| formula | space group | case | functional | migration barrier for interstitial Cu along the easiest path [eV] |
|---|---|---|---|---|
| orthorhombic BaYFeO₄ | No. 62 | - | r2SCAN+U (on a learned potential's structures, which DFT didn't relax again where its forces were small, with any size correction from that potential's own relaxations) | 0.578 |
| Mg2ZnO3 | Immm | ion: Cu, by: interstitial, directions: 1 | r2SCAN (on a learned potential's structures, which DFT didn't relax again where its forces were small, with any size correction from that potential's own relaxations) | 1.089 |